DFT results

In2ZnPd5 (#55) by DFT-r2SCAN → quadrupole coupling size (In) 40.6 MHz, highest NQR line (In) 6.75 MHz